Calculated properties

| formula | symmetry | case | functional | remark | result |
|---|---|---|---|---|---|
| ZnCdMgSe3 | P63mc | - | r2SCAN meta-GGA | - | hole mass (harmonic mean over directions) 0.516 m_e |
| okayamalite (Ca2B2SiO7) | - | uniaxially strained by +1% along [100] | r2SCAN meta-GGA | doubtful | hole mass (harmonic mean over directions) 4.650 m_e |
| Mg4Cd2S3Se3 | P3m1 | - | r2SCAN meta-GGA | - | hole mass (harmonic mean over directions) 0.497 m_e; shear modulus (Hill average) 18.20 GPa; Young's modulus (Hill average) 49.17 GPa; elastic constant C11 80.95 GPa; elastic constant C12 45.85 GPa |
| C18H10Cl2N2 | P21/c | - | PBEsol+D3(BJ) | - | hole mass (harmonic mean over directions) 3.540 m_e |
| PtLaSbO6 | P-31c | - | r2SCAN meta-GGA | doubtful | hole mass (harmonic mean over directions) 2.847 m_e |
| theta-Al2O3 | C2/m | +1.12% shear strain between [100] and [010] | WC | - | hole mass (harmonic mean over directions) 3.760 m_e; energy relative to the unstrained cell 0.416 meV/atom; shear stress 1.266 GPa |
| LiLu2NbO6 | P21/c | +1.6% biaxial strain in the (010) plane, other dimensions held | HSE06 hybrid DFT | doubtful | hole mass (harmonic mean over directions) 2.704 m_e |
| Ti3Br2Cl4 | P3m1 | - | DFT-LDA | - | hole mass (harmonic mean over directions) 0.902 m_e |
| InScYN3 | Imm2 | uniaxially strained by -0.75% along [001] | MS2 | doubtful | hole mass (harmonic mean over directions) 0.629 m_e |
| Hf7Cd2O16 | R-3 | - | DFT (PBEsol) | doubtful | hole mass (harmonic mean over directions) 6.521 m_e |
| Zn3HgSe4 | Pmm2 | - | DFT (PBEsol) | doubtful | hole mass (harmonic mean over directions) 0.139 m_e |
| Y4OTe5 | C2/m | - | r2SCAN meta-GGA | doubtful: it relaxed to a cell whose proportions differ from the given one's by over 8% | hole mass (harmonic mean over directions) 0.353 m_e |
| TiZrBa2N4 | P4mm | - | r2SCAN+rVV10 | - | hole mass (harmonic mean over directions) 0.554 m_e |
| RbBeP | P63/mmc | - | optPBE-vdW | - | hole mass (harmonic mean over directions) 0.424 m_e |
| ScAgCr2O8 | I-4m2 | - | r2SCAN meta-GGA | - | hole mass (harmonic mean over directions) 2.184 m_e |
| InAl2N3 | Amm2 | - | r2SCAN meta-GGA | - | hole mass (harmonic mean over directions) 0.809 m_e |
| PbSr4S5 | I4/mmm | - | r2SCAN meta-GGA | - | hole mass (harmonic mean over directions) 0.264 m_e |
| SnMg2GeP4 | I-4 | - | AM05 | - | hole mass (harmonic mean over directions) 0.287 m_e |
| InGeS3 | P-31m | - | PBEsol+D3(BJ) | - | hole mass (harmonic mean over directions) 0.689 m_e |
| KGaPbS4 | I-4 | - | DFT (PBEsol) | - | hole mass (harmonic mean over directions) 1.393 m_e; shear modulus (Hill average) 8.34 GPa; Young's modulus (Hill average) 21.41 GPa; elastic constant C11 37.09 GPa; elastic constant C12 8.75 GPa |
| C7H10O5 | P21 | - | GLLB-SC | doubtful | hole mass (harmonic mean over directions) 6.992 m_e |
| C2Cl4N3P | Cmcm | under an applied pressure of 2 GPa | rVV10 | - | hole mass (harmonic mean over directions) 1.481 m_e |
| TaLiS3 | Pnma | +3% biaxial strain parallel to (010) | r2SCAN meta-GGA | - | hole mass (harmonic mean over directions) 1.456 m_e |
| SrCsCO3F | P-6m2 | -3% biaxial strain parallel to (11-20) | DFT (PBEsol) | doubtful | hole mass (harmonic mean over directions) 1.993 m_e |
| MoK2OCl5 | I4mm | uniaxially strained by -1% along [100] | r2SCAN meta-GGA | - | hole mass (harmonic mean over directions) 2.111 m_e; largest spin moment on one atom 0.879 μB; energy relative to the unstrained cell 0.237 meV/atom; uniaxial stress, positive in tension -0.224 GPa |
| C11H8BrN3O | P-1 | under an applied pressure of 2 GPa | r2SCAN+rVV10 | doubtful | hole mass (harmonic mean over directions) 2.024 m_e |
| PbSnO3 | R-3 | at 10 GPa | DFT (PBEsol) | - | hole mass (harmonic mean over directions) 1.332 m_e |
| Mo2W2S2Te5Se | Cm | +1.5% biaxial strain parallel to (001) | r2SCAN+D3(BJ) | - | hole mass (harmonic mean over directions) 1.397 m_e; energy relative to the unstrained cell 5.664 meV/atom; mean in-plane stress, positive in tension 2.605 GPa |
| BP | P63/mmc | - | HLE17 | - | hole mass (harmonic mean over directions) 0.526 m_e |
| TiBa3O5 | P-43m | - | DFT (PBEsol) | doubtful | hole mass (harmonic mean over directions) 1.085 m_e |
| InYOS2 | P4/nmm | - | LAK | - | hole mass (harmonic mean over directions) 0.857 m_e |
| ZrTi2GeO8 | Cm | at 5 GPa | GLLB-SC | doubtful | hole mass (harmonic mean over directions) 5.006 m_e |